crystal  space group  method  result
Mg2Au3Al2  C2/m  r²SCAN  Im ε_inter at ħω = 0.5 eV 77; Im ε_inter at ħω = 0.75 eV 51; Im ε_inter at ħω = 1 eV 32; Im ε_inter at ħω = 1.25 eV 25; Im ε_inter at ħω = 1.5 eV 19; Im ε_inter at ħω = 2 eV 15
Ca2Pt6AsP  Pmmn  r²SCAN  Im ε_inter at ħω = 0.5 eV 69; Im ε_inter at ħω = 0.75 eV 56; Im ε_inter at ħω = 1 eV 33; Im ε_inter at ħω = 1.25 eV 24; Im ε_inter at ħω = 1.5 eV 19; Im ε_inter at ħω = 2 eV 15
Ba3Pt4In4  Immm  r²SCAN  Im ε_inter at ħω = 3 eV 16; Im ε_inter at ħω = 5 eV 4.8
La2RuIrGe4  Amm2  r²SCAN  Im ε_inter at ħω = 3 eV 10; Im ε_inter at ħω = 5 eV 9.5
TaPdPt  Ama2  r²SCAN  Im ε_inter at ħω = 3 eV 25; Im ε_inter at ħω = 5 eV 12
Mg2Zn2Sn  Cmmm  r²SCAN  Im ε_inter at ħω = 0.5 eV 72; Im ε_inter at ħω = 0.75 eV 37; Im ε_inter at ħω = 1 eV 26; Im ε_inter at ħω = 1.25 eV 20; Im ε_inter at ħω = 1.5 eV 20; Im ε_inter at ħω = 2 eV 27
Li2NiPdCd2In2  P-4m2  r²SCAN  Im ε_inter at ħω = 3 eV 13; Im ε_inter at ħω = 5 eV 5.3
Sc4IrZnGa2  R-3m  r²SCAN  Im ε_inter at ħω = 3 eV 14; Im ε_inter at ħω = 5 eV 10
RuRhZnSb  F-43m  r²SCAN  Im ε_inter at ħω = 3 eV 14; Im ε_inter at ħω = 5 eV 5.7
CaZn8  I4/mmm  r²SCAN  Im ε_inter at ħω = 3 eV 8.9; Im ε_inter at ħω = 5 eV 2.9
SrMgAgAu  R3m  r²SCAN  Im ε_inter at ħω = 0.5 eV 51; Im ε_inter at ħω = 0.75 eV 34; Im ε_inter at ħω = 1 eV 23; Im ε_inter at ħω = 1.25 eV 17; Im ε_inter at ħω = 1.5 eV 10; Im ε_inter at ħω = 2 eV 8.0
NaCuZrTe2S  C2/m  r²SCAN  Im ε_inter at ħω = 0.5 eV 2.8; Im ε_inter at ħω = 0.75 eV 2.6; Im ε_inter at ħω = 1 eV 3.7; Im ε_inter at ħω = 1.25 eV 3.7; Im ε_inter at ħω = 1.5 eV 7.6; Im ε_inter at ħω = 2 eV 11
Ga5Sn4  I4/mmm  r²SCAN  Im ε_inter at ħω = 0.5 eV 87; Im ε_inter at ħω = 0.75 eV 66; Im ε_inter at ħω = 1 eV 47; Im ε_inter at ħω = 1.25 eV 39; Im ε_inter at ħω = 1.5 eV 38; Im ε_inter at ħω = 2 eV 24
MgCo4In  F-43m  r²SCAN  Im ε_inter at ħω = 3 eV 9.2; Im ε_inter at ħω = 5 eV 8.1
CaRh2In2  P4/mbm  r²SCAN  Im ε_inter at ħω = 3 eV 12; Im ε_inter at ħω = 5 eV 9.4
Sr2Cu2Ag  Immm  r²SCAN  Im ε_inter at ħω = 3 eV 4.8; Im ε_inter at ħω = 5 eV 2.9
HfZr5In2  Pbam  r²SCAN  Im ε_inter at ħω = 0.5 eV 63; Im ε_inter at ħω = 0.75 eV 64; Im ε_inter at ħω = 1 eV 51; Im ε_inter at ħω = 1.25 eV 40; Im ε_inter at ħω = 1.5 eV 30; Im ε_inter at ħω = 2 eV 21
Ti4FeCo3  P4/mmm  r²SCAN  Im ε_inter at ħω = 0.5 eV 20; Im ε_inter at ħω = 0.75 eV 12; Im ε_inter at ħω = 1 eV 11; Im ε_inter at ħω = 1.25 eV 14; Im ε_inter at ħω = 1.5 eV 19; Im ε_inter at ħω = 2 eV 22
SrPt2AlSn  P21/m  r²SCAN  Im ε_inter at ħω = 3 eV 7.6; Im ε_inter at ħω = 5 eV 6.1
CaC2-type ytterbium dicarbide  -  r²SCAN  Im ε_inter at ħω = 3 eV 2.0; Im ε_inter at ħω = 5 eV 3.3
L12 LaPd3  Pm-3m  r²SCAN  Im ε_inter at ħω = 0.5 eV 0.00; Im ε_inter at ħω = 0.75 eV 0.01; Im ε_inter at ħω = 1 eV 0.05; Im ε_inter at ħω = 1.25 eV 0.08; Im ε_inter at ħω = 1.5 eV 0.11; Im ε_inter at ħω = 2 eV 16
Ag2Sb3S6  C2/m  r²SCAN  Im ε_inter at ħω = 3 eV 20; Im ε_inter at ħω = 5 eV 7.4
Sr2Ag4GaAl3  P-4m2  r²SCAN  Im ε_inter at ħω = 3 eV 3.6; Im ε_inter at ħω = 5 eV 4.0
Zr2Nb2Rh  I4/mmm  r²SCAN  Im ε_inter at ħω = 0.5 eV 89; Im ε_inter at ħω = 0.75 eV 72; Im ε_inter at ħω = 1 eV 54; Im ε_inter at ħω = 1.25 eV 43; Im ε_inter at ħω = 1.5 eV 36; Im ε_inter at ħω = 2 eV 26
LaRu4P4  P4/mmm  r²SCAN  Im ε_inter at ħω = 3 eV 12; Im ε_inter at ħω = 5 eV 7.9
Hf5Ru4Zn  P4/mmm  r²SCAN  Im ε_inter at ħω = 0.5 eV 54; Im ε_inter at ħω = 0.75 eV 38; Im ε_inter at ħω = 1 eV 30; Im ε_inter at ħω = 1.25 eV 24; Im ε_inter at ħω = 1.5 eV 26; Im ε_inter at ħω = 2 eV 25
KTaSe3  P63mc  r2SCAN+rVV10  Im ε_inter at ħω = 0.5 eV 1.4; Im ε_inter at ħω = 0.75 eV 3.4; Im ε_inter at ħω = 1 eV 4.2; Im ε_inter at ħω = 1.25 eV 2.8; Im ε_inter at ħω = 1.5 eV 3.9; Im ε_inter at ħω = 2 eV 10
Ni7Ga2Ge2  P-6m2  r²SCAN  Im ε_inter at ħω = 3 eV 9.3; Im ε_inter at ħω = 5 eV 10
dihafnium nitride (Hf2N)  R-3m  r²SCAN  Im ε_inter at ħω = 3 eV 10; Im ε_inter at ħω = 5 eV 5.2
Gd2In  P63/mmc  r²SCAN  Im ε_inter at ħω = 3 eV 11; Im ε_inter at ħω = 5 eV 7.8
Sc2Pd9Ag  P4/mmm  r²SCAN  Im ε_inter at ħω = 3 eV 13; Im ε_inter at ħω = 5 eV 6.5
MgZr2Ta  Pmmm  r²SCAN  Im ε_inter at ħω = 0.5 eV 39; Im ε_inter at ħω = 0.75 eV 40; Im ε_inter at ħω = 1 eV 36; Im ε_inter at ħω = 1.25 eV 33; Im ε_inter at ħω = 1.5 eV 31; Im ε_inter at ħω = 2 eV 22